First-principles data

PET-OMat-S (machine-learned potential) gives AuNiZr$_2$ (Pmc2$_1$, orthorhombic) an atomic volume of 18.7 Å^3/atom. HSE06 predicts that Al$_5$Zn$_2$Ti (C2/m, monoclinic) (+1% biaxial strain in the (010) plane) has a theoretical band-gap energy of 0.00 eV. rev-vdW-DF2 predicts that CS$_2$ (Pa$\bar{3}$, cubic) (-0.8% biaxial strain in the (001) plane) has a theoretical min. direct gap of 3.098 eV. rev-vdW-DF2 predicts that PtNa$_2$F$_6$ (P$\bar{3}$m1, trigonal) has an atomic volume of 12.8 Å^3/atom. PBEsol predicts that PtCo$_2$GeSi$_2$ (P4/mmm, tetragonal) (on the lattice of Co2NiGeSi2) has an avg. NN distance r$_{NN}$ of 2.374 Å and an average distance from the Pt site to its 8 nearest neighbors of 2.578 Å. PBEsol predicts that GaCo$_6$MgC$_2$ (Fm$\bar{3}$m, cubic) has a C44 of 97.79 GPa, a maximum site-projected spin moment of 0.171 μ_B, an isotropic Poisson ratio (VRH) of 0.279, a polycrystalline longitudinal sound velocity of 7.221 km s⁻¹, a polycrystalline transverse sound velocity of 3.998 km s⁻¹ and a θ$_D$^el of 612.0 K. PET-OMAD-S (machine-learned potential) predicts that SnAg$_2$MgS$_4$ (I$\bar{4}$2m, tetragonal) has a C44 of 24.92 GPa, an isotropic Poisson ratio (VRH) of 0.360, a polycrystalline longitudinal sound velocity of 4.293 km s⁻¹, a polycrystalline transverse sound velocity of 2.008 km s⁻¹ and a θ$_D$^el of 235.9 K. PBEsol gives Ga$_2$Al$_4$FeSc$_2$ (I4/mmm, tetragonal) a ΔH$_f$ of -0.47 eV per atom. HSE06 gives HgCu$_2$GeSeTe$_3$ (Cm, monoclinic) (-2.4% biaxial strain in the (001) plane) (remark: doubtful) a theoretical band-gap energy of 0.30 eV. MS0 gives CSi$_5$ (C222, orthorhombic) an atomic volume of 16.4 Å^3/atom. PBEsol predicts that FeNaP (P4/nmm, tetragonal) has a C33 of 51.60 GPa, a C44 of 33.30 GPa, an isotropic Poisson ratio (VRH) of 0.200, a polycrystalline longitudinal sound velocity of 5.428 km s⁻¹, a polycrystalline transverse sound velocity of 3.326 km s⁻¹ and a θ$_D$^el of 435.6 K. r2SCAN gives Ge$_4$SiC$_5$ (Cm, monoclinic) (+1.5% uniaxial strain along [010], other dimensions held) an avg. NN distance r$_{NN}$ of 1.850 Å, a minimum first-shell distance around Ge of 1.978 Å and a maximum first-shell bond length around germanium of 2.029 Å. r2SCAN+SOC gives GaCu$_4$Mg$_3$ (I4/mmm, tetragonal) a DOS within ~0.2 eV of E$_F$ of 0.212 states/eV per atom. PBEsol gives B-Ta$_2$O$_5$ (-2% biaxial strain in the (100) plane) a hole conductivity effective mass (directional harmonic mean) of 3.863 m_e, an energy relative to the unstrained structure of 9.103 meV atom⁻¹ and an average in-plane stress (σ$_{xx}$ + σ$_{yy}$)/2 (tensile > 0) of -5.869 GPa. r2SCAN predicts that Cu$_5$Ag$_2$Al (C2/m, monoclinic) has a DOS within ~0.2 eV of E$_F$ of 0.291 states/eV per atom. PBEsol predicts that Ca2Ag7AuP4 (Pm) (+1.2% biaxial strain in the (001) plane) has a theoretical band-gap energy of 0.00 eV. r2SCAN+rVV10 gives SnGe2SeTe2 (I4/mmm) (remark: doubtful: it includes the strain energy of another functional's geometry) a ΔH$_f$ of -0.14 eV per atom. PBEsol predicts that Mn$_5$ZrHf$_4$ (P4/mmm, tetragonal) (spins alternating (100) planes) has an atomic volume of 15.2 Å^3/atom. PBEsol gives Pt$_3$Mo (P6$_3$/mmc, hexagonal) an atomic volume of 15.0 Å^3/atom. PBEsol gives NiCoFe$_2$Mn (Fmm2, orthorhombic) (+1% uniaxial strain along [010]) a net magnetic moment μ of 1.48 μ_B/atom. WC predicts that Ti3Cu (Pm-3m) (+1% biaxial strain in the (110) plane, other dimensions held) has a DOS within ~0.2 eV of E$_F$ of 1.698 states/eV per atom and a Fermi velocity averaged over the Fermi surface of 1.619 10⁵ m/s. HSE06 predicts that TlAg$_2$ (Cmcm, orthorhombic) has a DOS within ~0.2 eV of E$_F$ of 0.247 states/eV per atom, a Voigt–Reuss–Hill shear modulus of 16.99 GPa, an isotropic Young's modulus in the Voigt–Reuss–Hill (VRH) scheme of 45.82 GPa, an isotropic Poisson ratio (VRH) of 0.348, a polycrystalline longitudinal sound velocity of 2.550 km s⁻¹ and a polycrystalline transverse sound velocity of 1.231 km s⁻¹. HSE12 gives Co$_2$MoTi$_3$Si$_2$Ge (Pm, monoclinic) a DOS within ~0.4 eV of E$_F$ of 0.300 states/eV per atom. PBEsol predicts that Ga$_2$Au$_2$La$_3$ (C2/m, monoclinic) has a DOS within ~0.2 eV of E$_F$ of 0.862 states/eV per atom.